Simulation summary

a (001)-oriented Cr16SiB15 surface (space group Amm2) (spin-unpolarized) was studied in DFT-PBEsol, where its surface energy γ equals 3.07 J m-2.